DFT results

Q: What does HSE06 (partly with r²SCAN force constants) + T-matrix give for lithium replacing carbon in 3C-SiC (F-43m) (q = +1, 2 unpaired spins, Li relaxed into an interstitial-vacancy-like geometry) (remark: not checked against measurements; the defect's scattering is probably a little low; a charged defect's resonance can depend on the cell's size; leaves out scattering by the defect's spin or reorientation; from a small supercell, whose images affect the defect strongly; rough, as a distortion around the defect is nearly unstable)?
A: The lowest phonon scattering resonance frequency (sharp or broad) from phase-shift analysis is 2.0 THz.